At the ωB97X-D3(BJ) level, the entrance-channel complex of the gas-phase ScCl2I + HI → ScClI2 + HCl protolysis (spin singlet) shows a H-Cl bond distance (bond that forms during the reaction) of 4.17 Å and a H-Cl MBO (bond formed on reaction) of 0.00. At the ωB97X-D3(BJ) level, the activated complex in the gas-phase protolytic reaction HfCl4 + CH3CH(CH3)OH → Hf(CH3CH(CH3)O)Cl3 + HCl (on the S = 0 spin surface) shows a forming H–Cl bond length of 1.40 Å and a forming-bond H-Cl Mayer BO of 0.71. According to ωB97X-D3(BJ), the TS for the gas-phase reaction of MoCl5 with SiH3OH to give Mo(OSiH3)Cl4 and HCl (doublet path; second reactant: a molecular model of a lone silanol, in its smallest model; surface modeled: silica) has a forming H–Cl bond length of 1.48 Å and a forming-bond H-Cl Mayer BO of 0.60.